Computed values

r2SCAN+rVV10 on rescaled r2SCAN geometries run on trinickel aluminide (Ni3Al) (Pm-3m), He_i defect, under 1 bar of He, if no compound forms (remark: not checked against measurements; run without spin, though r2SCAN would give the crystal moments) finished: log₁₀ ceq (dissolved He atoms per host atom, T = 100 °C) = -65.0, log₁₀ ceq (dissolved He atoms per host atom, T = 400 °C) = -38.7, log₁₀ ceq (dissolved He atoms per host atom, T = 800 °C) = -26.4
LAK on r2SCAN geometries run on Si3Ge (P-4m2) with B on 0.521% of the Si sites (1.9×10²⁰ cm⁻³), ordered alloy, periodic array of neutral dopants, site beside 4 Si, at the undoped r2SCAN lattice, site symmetry -42m, no spin-orbit coupling (remark: not checked against measurements; another form is close in energy, and other methods may prefer it) finished: energy of the electron valley a fraction 0.33 from Γ toward Z, referenced to the CBM, undoped host = 0.156 eV, change on doping in the energy of the conduction valley at 0.33 of the way from Γ to Z relative to the band edge = 0.008 eV
DFT-HSE06 run on Te on Si's site near the interface of pseudomorphic Si0.75Ge0.25 on Si(001), 2.1 Å into the Si0.75Ge0.25 from interface 1, at a site bonded to 4 Si (remark: one site in one model; includes a wider rearrangement of the stack; this method missed its lab check) finished: trap energy ET − Ev in Si0.75Ge0.25 band-edge reference, vertical transition +2 → +1 = 0.54 eV, reorganization energy in the final charge state, q = +2 → +1 = 0.03 eV, trap energy ET − Ev in Si0.75Ge0.25 band-edge reference, vertical transition +1 → +2 = 0.48 eV, reorganization energy in the final charge state, q = +1 → +2 = 0.02 eV, ΔQ (+2/+1) = 0.5 amu^½ Å
DFT-r2SCAN run on amorphous In-Zn oxide (In:Zn = 1:5), O atom (bonded to 4 Zn at 1.93 to 2.03 Å), defect-free, quenched sample 6 (remark: such values missed their lab check; a learned potential made the glass) finished: C_Q (e²qQ/h) of ¹⁷O = 3.19 MHz, EFG asymmetry parameter η = 0.54
r2SCAN on HSE06 geometries run on aluminium nitride (AlN), Co_Al defect, charge 0, spin 2, about Cs symmetry, nucleus: Al with 4 N at 1.89 to 1.91 Å, 3.06 Å from the atom with the most spin finished: ²⁷Al quadrupolar coupling constant = 2.87 MHz, net unpaired spin inside the atomic Voronoi polyhedron = 0.011 electrons
r2SCAN on HSE06 geometries run on wurtzite GaN (P63mc), Al on Ga's site next to Mn on Ga's site, charge +1, spin 3/2, about C1 symmetry, nucleus: N with 1 Mn at 1.88 Å and 3 Ga at 2.00 to 2.01 Å, 1.88 Å from the atom with the most spin (remark: in a test radical the isotropic part was over 25% off the all-electron value) finished: ¹⁴N Fermi contact hyperfine constant = -2.08 MHz, ¹⁴N dipolar HFCC A_dip (A∥ = A_iso + 2A_dip) = -1.79 MHz
DFT-r2SCAN run on In-Ga-O in the amorphous phase (In:Ga at. ratio 1:1), O atom (neighbours Ga at 1.97 Å (which has 6 O), In at 2.14 Å (6 O), In at 2.23 Å (6 O), In at 2.47 Å (5 O); 3.54 Å from the defect) at an O vacancy holding one H (charge -1; as H on metal; the missing O was bonded to 3 In and 1 Ga; nearest metals Ga at 1.7 Å, In at 2.0 Å, In at 2.4 Å, In at 2.7 Å and In at 2.9 Å) (remark: not checked against measurements; a learned potential made the glass; the structure isn't a minimum in HSE06; it may ionize in a larger cell; metals trap two of the electrons, and in HSE06 such forms are almost never as stable as charge +1; without the cell's charged background, about 0.2 eV higher per unit of positive charge; with the core hole its sign may differ) finished: initial-state oxygen 1s core-electron binding energy minus its mean value in the film without defects = -0.54 eV, ΔEB(O 1s, initial state) with respect to the same site in the defect-free cell = -0.36 eV
HISS run on CuAu-I ordered In0.5Ga0.5As (P-4m2), Sb_Ga defect, net spin 0 μB at charge +2 and 1 μB at charge +1 finished: ΔQ (+2/+1) = 2.65 amu^½ Å, maximum ionic displacement between the +2 and +1 charge states = 0.14 Å
DFT-r2SCAN run on elemental ruthenium (Ru) (P63/mmc), O_i–S_Ru defect pair, 96-site supercell, 2.07 Å apart, sharing no host neighbours, O beside 3 Ru finished: relaxation volume change ΔV_rel on pairing = -1.8 Å³, max. displacement of a matrix atom = 0.18 Å, Bader charge on O = -0.90 e, minimum O-Ru distance = 1.90 Å, Bader charge on S = -0.31 e, minimum S-Ru distance = 2.18 Å
rev-vdW-DF2 run on HCN* dissociation to CH* and N* on the Al/Co-terminated CoAl(110) surface at a preadsorbed Al coverage of 14.3 nm⁻², 0.91 nm² cell finished: TS C···N distance (bond cleavage) = 1.92 Å, ν_imag of the transition state (magnitude, slab frozen) = 389 1/cm, net Bader charge on the adsorbate in the activated complex = -3.59 e, ZPE correction to the forward barrier = -0.07 eV
harmonic transition-state theory on rev-vdW-DF2 run on decomposition of surface-bound SiH4 to surface-bound SiH3 and H on Si-terminated CoSi2(111) bearing a Cp precoverage of 2.7 per nm², 1.49 nm² cell (remark: this method missed its lab check on clean surfaces' barriers; the barrier may be too high, as the path starts above the reactants' lowest state; the layer rearranges into a higher form than its reference, and a lower one may exist; the search may have missed a lower arrangement of the layer; the saddle is mainly another motion than the bond's breaking) finished: log10 of the rate constant of the forward reaction in s⁻¹ at 200 °C = 3.9, log10 of the rate constant of the forward reaction in s⁻¹ at 300 °C = 5.2, log10 of the rate constant of the forward reaction in s⁻¹ at 400 °C = 6.1, log10(k_rev/s⁻¹) at 300 °C, per site at unit coverages = 1.5, common logarithm of the reaction probability per surface collision from the gas phase at 300 °C, layer blocking not included = -6.6
r2SCAN+rVV10//rev-vdW-DF2 run on bond scission in HCOOH* to give HCO* and OH* on Rh(111) with a pre-existing CH2CHCH2 adlayer of density 3.0 nm⁻², 1.01 nm² cell (remark: not checked against measurements; the slab's lower magnetic state isn't used) finished: reaction energy with each species adsorbed separately = -0.33 eV